First-principles data

rev-vdW-DF2 run on bare wurtzite ZnO(10-10), ordered monolayer of the thiol C11H24S (R-SH → RS* + H*, R = undecyl, H* on a surface anion), 4.47 molecules per nm², 3 per cell (remark: this kind of calculation missed its lab check) finished: monolayer thickness (top atom of the uncoated surface to top atom of the molecules, excluding H) = 13.1 Å